Calculations on Heusler MgNi2In (ε_biax = -1.5% in the (001) plane) with optB88-vdW yield an electronic DOS g(EF) of 0.595 states/eV per atom, an average band velocity magnitude at EF of 5.931 10⁵ m/s, an energy difference ΔE with respect to the unstrained lattice of 1.816 meV per atom and an average in-plane normal stress (+ tensile, − compressive) of -1.431 GPa.
With MACE-MPA-0 (machine-learned potential), we obtain for GeSi2O6 (#5) (uniaxial strain ε = +0.8% along [001]) an atomic volume of 13.7 Å³ per atom.
With PBE, we obtain for CdCu3SnSiO8 (#160) a net spin moment of 0.21 Bohr magnetons per atom.
Calculations on Sc2AgTiN4 (P-6m2) (-1% biaxial strain in the (0001) plane) with PBE yield an average DOS within approximately ±0.2 eV of the Fermi level of 0.162 states/eV per atom, an energy difference ΔE with respect to the unstrained lattice of 2.658 meV per atom and an average in-plane normal stress (+ tensile, − compressive) of -3.223 GPa.
Calculations on InGa2Al3N6 (#8) (ε_biax = -1.2% in the (010) plane) with PBE yield an atomic volume of 11.6 Å³ per atom.
With vdW-DF-cx, we obtain for a sheet of Fe2PCl (remark: doubtful) an electron work function of 5.55 eV.
With r2SCAN, we obtain for CsAgVF6 (#74) a largest atomic spin magnetic moment of 1.200 μ_B.
With PBEsol, we obtain for InGaAlP3 (#156) (remark: doubtful: it includes the strain energy of another functional's geometry) a heat of formation of -0.36 eV atom⁻¹.
Calculations on ordered CuCl0.5Br0.5 (#156) with PBE yield a lattice parameter a of 3.943 Å, a c-axis length of 19.52 Å, a mass density of 4.595 g cm⁻³ and a mean distance to the closest neighbouring atom of 2.391 Å.
With TPSS, we obtain for MgIn2Si2 (P4mm) (remark: doubtful: it includes the strain energy of another functional's geometry) a heat of formation of 0.36 eV atom⁻¹.
Calculations on Pb2ZrTiO6 (#123) with PBEsol yield an elastic tensor component C13 of 106.2 GPa, an elastic tensor component C33 of 316.5 GPa and an elastic tensor component C44 of 78.03 GPa.
Calculations on MgCo6Ge3Si3 (#187) (pressurized to 6 GPa) with PBEsol yield a calculated band gap Eg of 0.00 eV.
Calculations on In2PAs (Pmm2) with PBE yield a lattice parameter a of 4.296 Å, a b of 4.296 Å, a c-axis length of 18.21 Å, a mass density of 4.974 g cm⁻³ and a mean distance to the closest neighbouring atom of 2.620 Å.
Calculations on InGa6Sb7 (R3m) (+2% uniaxial strain along [11-20], other dimensions held) with PET-OMAD-S (machine-learned potential) yield an energy difference ΔE with respect to the unstrained lattice of 2.952 meV per atom and a longitudinal stress in uniaxial tension (+) or compression (−) of 1.595 GPa.
With PBEsol, we obtain for Sr2HfSnO6 (P4/m) (remark: doubtful) a CBM effective mass of 0.46 m₀.
Calculations on Li2TaPO6 (#83) (pressurized to 4 GPa) with PBE yield a ΔV/V of -2.079 %.
With PBE, we obtain for VMnAg5 (#8) (remark: not the ground state) a net spin moment of 0.97 Bohr magnetons per atom.
With PBEsol, we obtain for Mg4NAsCl2 (#119) a heat of formation of -1.01 eV atom⁻¹.
Calculations on LiTaO3 (#63) (ε_biax = -3% in the (100) plane) with optB88-vdW yield a wavenumber of the lowest-lying optical phonon at the Brillouin zone centre (negative if imaginary) of 36.89 cm-1.
Calculations on CrFePt3Ni3 (#115) with PBE yield an average DOS within approximately ±0.2 eV of the Fermi level of 1.140 states/eV per atom, a spin polarisation near the Fermi level of 20.76 % and a largest atomic spin magnetic moment of 3.124 μ_B.
With PBE, we obtain for Ag2CuTi (#123) (pressurized to 16 GPa) a net spin moment of 0.43 Bohr magnetons per atom.
With rSCAN, we obtain for TaZrCN (#160) a calculated band gap Eg of 0.00 eV.
Calculations on TiMg (#221) with PBEsol yield a lattice parameter a of 3.325 Å, a mass density of 3.261 g cm⁻³ and a mean distance to the closest neighbouring atom of 2.879 Å.
Calculations on PdNiAg2 (Pmmm) (spins ferromagnetic) with rSCAN yield a net spin moment of 0.15 Bohr magnetons per atom.